Simulation summary

Crystal	System	Method	Remark	Isotropic ¹⁷O hyperfine coupling [MHz]	Principal ¹⁷O hyperfine value (smallest in size) [MHz]	Principal ¹⁷O hyperfine value (middle in size) [MHz]	Principal ¹⁷O hyperfine value (largest in size) [MHz]
amorphous InGaZnO4 of low density (4.75 g/cm³)	O atom (neighbours Ga at 1.87 Å (which has 4 O), In at 2.13 Å (4 O), In at 2.15 Å (4 O); 3.08 Å from the defect) at an O vacancy (charge +1; the missing O was bonded to 1 In, 1 Ga and 1 Zn; nearest metals Zn at 1.9 Å, In at 2.1 Å, Ga at 2.1 Å, Ga at 3.1 Å and Zn at 3.7 Å)	LAK on r2SCAN geometries	not checked against measurements; a learned potential made the glass; this form is never the stable one in HSE06	-106	-93.0	-93.0	-131
a-In–Ga–Zn–O with cation ratio In:Ga:Zn = 1:1:2	O atom (neighbours Zn at 1.82 Å (which has 3 O), Zn at 1.91 Å (4 O), In at 2.06 Å (5 O); 3.4 Å from the defect) at an O vacancy (charge +1; the missing O was bonded to 1 In and 3 Zn; nearest metals Zn at 1.9 Å, In at 1.9 Å, Zn at 2.3 Å, Zn at 2.5 Å and Zn at 3.5 Å)	r2SCAN	not checked against measurements; a learned potential made the glass; this form is never the stable one in HSE06	-36.9	-21.0	-21.3	-68.3
amorphous Ga-Zn-O with Ga:Zn = 2:1	O atom (neighbours Ga at 1.81 Å (which has 4 O), Zn at 1.89 Å (3 O), Zn at 1.96 Å (4 O); 3.1 Å from the defect) at an O vacancy (charge +1; the missing O was bonded to 2 Ga and 1 Zn; nearest metals Zn at 1.9 Å, Ga at 2.1 Å, Ga at 2.3 Å, Ga at 3.5 Å and Zn at 3.8 Å)	LAK on r2SCAN geometries	not checked against measurements; a learned potential made the glass; this form is never the stable one in HSE06	-55.6	-45.8	-46.1	-75.0
a-In–Ga–Zn–O with cation ratio In:Ga:Zn = 4:1:1	O atom (neighbours Ga at 1.82 Å (which has 3 O), In at 2.15 Å (5 O), In at 2.24 Å (6 O), In at 2.37 Å (6 O); 4.18 Å from the defect) at an O vacancy holding one H (charge 0; as H on metal; the missing O was bonded to 3 In and 1 Ga; nearest metals In at 2.1 Å, In at 2.4 Å, Ga at 2.6 Å, In at 3.0 Å and In at 3.0 Å)	HSE06 on r2SCAN geometries	not checked against measurements; a learned potential made the glass; this form is never the stable one in HSE06	-27.9	-17.5	-17.9	-48.5
a-In–Ga–Zn–O with cation ratio In:Ga:Zn = 1:3:6	O atom (neighbours Zn at 1.94 Å (which has 4 O), Zn at 1.97 Å (4 O), In at 2.04 Å (4 O); 2.31 Å from the defect) at interstitial H (charge 0; as H on metal; nearest metals Zn at 1.7 Å, In at 2.3 Å, Zn at 2.5 Å, Ga at 2.6 Å and Ga at 3.2 Å)	LAK on r2SCAN geometries	a learned potential made the glass; the structure isn't a minimum in HSE06; this form is never the stable one in HSE06	-58.0	-17.0	-18.0	-140
a-In–Ga–Zn–O with cation ratio In:Ga:Zn = 2:1:1	O atom (neighbours Zn at 1.94 Å (which has 4 O), Zn at 1.97 Å (4 O), In at 2.19 Å (5 O), In at 2.32 Å (6 O); 2.53 Å from the defect) at an O vacancy holding two H (charge +1; as two H on metals; the missing O was bonded to 1 In, 1 Ga and 2 Zn; nearest metals In at 1.8 Å, Zn at 2.2 Å, Zn at 2.2 Å, Ga at 2.3 Å and Zn at 3.5 Å)	r2SCAN	a learned potential made the glass; the structure isn't a minimum in HSE06; this form is never the stable one in HSE06	-28.6	-4.8	-5.3	-75.7
a-In–Ga–Zn–O with cation ratio In:Ga:Zn = 3:1:1	O atom (neighbours In at 2.14 Å (which has 5 O), In at 2.22 Å (5 O), In at 2.32 Å (4 O), In at 2.33 Å (6 O); 2.74 Å from the defect) at an O vacancy (charge +1; the missing O was bonded to 1 In and 3 Zn; nearest metals In at 2.1 Å, Zn at 2.2 Å, Zn at 2.5 Å, Zn at 2.7 Å and Zn at 3.3 Å)	HSE06 on r2SCAN geometries	not checked against measurements; a learned potential made the glass; it may ionize in a larger cell; this form is never the stable one in HSE06	-125	-117	-117	-142
a-In–Ga–Zn–O with cation ratio In:Ga:Zn = 5:1:3	O atom (neighbours Zn at 2.05 Å (which has 5 O), Zn at 2.21 Å (4 O), In at 2.23 Å (6 O), In at 2.37 Å (6 O); 2.5 Å from the defect) at interstitial H (charge 0; as H on metal; nearest metals Zn at 1.7 Å, In at 2.2 Å, Zn at 2.6 Å, Ga at 3.0 Å and Ga at 3.2 Å)	LAK on r2SCAN geometries	a learned potential made the glass; the structure isn't a minimum in HSE06; this form is never the stable one in HSE06	-41.5	-17.6	-18.3	-88.6
amorphous In-Ga-O with In:Ga = 1:1	O atom (neighbours Ga at 1.94 Å (which has 4 O), Ga at 2.04 Å (5 O), In at 2.05 Å (3 O); 3.24 Å from the defect) at an O vacancy holding one H (charge 0; as H on metal; the missing O was bonded to 3 Ga; nearest metals Ga at 1.8 Å, In at 2.0 Å, Ga at 2.7 Å, Ga at 3.3 Å and Ga at 3.4 Å)	LAK on r2SCAN geometries	not checked against measurements; a learned potential made the glass; this form is never the stable one in HSE06	-20.5	-11.0	-11.2	-39.1
a-In–Ga–Zn–O with cation ratio In:Ga:Zn = 2:1:2	O atom (neighbours Ga at 1.86 Å (which has 3 O), Zn at 2.12 Å (5 O), In at 2.20 Å (5 O), In at 2.20 Å (6 O); 2.69 Å from the defect) at an O vacancy (charge +1; the missing O was bonded to 2 Ga and 1 Zn; nearest metals Ga at 1.6 Å, Ga at 1.9 Å, Zn at 2.1 Å, Zn at 3.0 Å and In at 3.2 Å)	LAK on r2SCAN geometries	not checked against measurements; a learned potential made the glass; this form is never the stable one in HSE06	-43.5	-34.7	-35.0	-60.9
a-In–Ga–Zn–O with cation ratio In:Ga:Zn = 1:3:2	O atom (neighbours Zn at 1.93 Å (which has 4 O), Zn at 2.05 Å (4 O), In at 2.07 Å (4 O), Zn at 2.39 Å (5 O); 2.74 Å from the defect) at interstitial H (charge 0; as H on metal; nearest metals In at 2.2 Å, Ga at 2.7 Å, Ga at 2.9 Å, Zn at 3.0 Å and Zn at 3.0 Å)	r2SCAN	a learned potential made the glass; this form is never the stable one in HSE06	-6.9	5.7	5.8	-32.0
amorphous In-Ga-O with In:Ga = 1:2	O atom (neighbours Ga at 1.82 Å (which has 3 O), Ga at 1.90 Å (6 O), In at 2.16 Å (6 O); 3.12 Å from the defect) at an O vacancy (charge +1; the missing O was bonded to 2 In and 2 Ga; nearest metals Ga at 1.7 Å, In at 2.0 Å, In at 2.4 Å, Ga at 2.5 Å and Ga at 3.4 Å)	LAK on r2SCAN geometries	not checked against measurements; a learned potential made the glass; this form is never the stable one in HSE06	-28.6	-19.4	-19.7	-46.9